Ba2Zn6GaAl (C2/m)
functional: r²SCAN
formation enthalpy: -0.23 eV per atom